Computed values

H at an interstitial site in amorphous Ga-Zn oxide (Ga:Zn = 1:1 at. ratio), model 3 (162 atoms/cell) | HISS + transition-state theory with r2SCAN prefactors (remark: a learned potential made the glass; the activation energy is too high, to judge by measurements) | log10 of the diffusivity's Arrhenius prefactor in cm²/s (charge +1, 100 to 400 °C) -0.4
H interstitial in amorphous In-Ga-Zn-O (In:Ga:Zn = 1:1:4), model 6 (156 atoms/cell) | HSE06 (relaxed in HSE06) + transition-state theory with r2SCAN prefactors (remark: a learned potential made the glass; the activation energy is too high, to judge by measurements) | log10 of the diffusivity's Arrhenius prefactor in cm²/s (charge +1, 100 to 400 °C) -0.9
vacant O site in amorphous Ga$_{2}$O$_{3}$, model 6 (180 atoms/cell) | DD-PBE0 + transition-state theory with r2SCAN prefactors (remark: a learned potential made the glass; not checked against measurements; corrected for the glass's own relaxation) | log10 of the diffusivity's Arrhenius prefactor in cm²/s (charge +2, 100 to 400 °C) -0.9
oxygen vacancy in amorphous In–Ga–Zn–O (In:Ga:Zn = 3:2:1), model 5 (174 atoms/cell) | HSE06 (relaxed in HSE06) + transition-state theory with r2SCAN prefactors (remark: a learned potential made the glass; not checked against measurements) | log10 of the diffusivity's Arrhenius prefactor in cm²/s (charge +2, 100 to 400 °C) -0.9
interstitial H in amorphous Ga-Zn oxide (Ga:Zn = 1:2), 156-atom sample no. 5 | r2SCAN + transition-state theory (remark: a learned potential made the glass; the activation energy is too high, to judge by measurements) | log10 of the diffusivity's Arrhenius prefactor in cm²/s (charge +1, 100 to 400 °C) -1.8
oxygen vacancy in amorphous In–Ga–Zn–O (In:Ga:Zn = 3:1:1), model 1 (168 atoms/cell) | r2SCAN + transition-state theory (remark: a learned potential made the glass; not checked against measurements) | log10 of the diffusivity's Arrhenius prefactor in cm²/s (charge +2, 100 to 400 °C) -0.9
H at an interstitial site in amorphous In-Ga oxide (In:Ga = 1:5 at. ratio), model 3 (180 atoms/cell) | HSE06 (relaxed in HSE06) + transition-state theory with r2SCAN prefactors (remark: a learned potential made the glass; the activation energy is too high, to judge by measurements) | log10 of the diffusivity's Arrhenius prefactor in cm²/s (charge +1, 100 to 400 °C) -0.8